First-principles data

Compound & Case & Functional & Generalised configuration coordinate offset ΔQ between the 0 and -1 charge states [amu^½ Å] & Maximum displacement of any atom between the q = 0 and q = -1 geometries [Å] \\
\hline
monoclinic zirconia & Rh-for-Zr substitution (RhZr), net magnetization 1 μB (q = 0), 0 μB (q = -1) & HSE & 1.34 & 0.10 \\